SrNiCu₂ (R3m) / AM05 / D(E) averaged from about 0.2 eV below to about 0.2 eV above EF 0.465 states/eV per atom / mean Fermi speed 5.282 10⁵ m/s
Nb₂C (P3̄m1) / DFT (LDA) / D(E) averaged from about 0.2 eV below to about 0.2 eV above EF 0.508 states/eV per atom
Mo₄Rh₃Pt (Fmm2) / DFT (LDA) / D(E) averaged from about 0.2 eV below to about 0.2 eV above EF 0.650 states/eV per atom
BaPtInSn₂ (Imm2), biaxially strained by +1.6% in the (001) plane / r²SCAN+D3(BJ)+SOC / D(E) averaged from about 0.2 eV below to about 0.2 eV above EF 0.406 states/eV per atom / E_strained − E_unstrained 3.691 meV atom⁻¹ / average in-plane stress (tensile positive) 1.442 GPa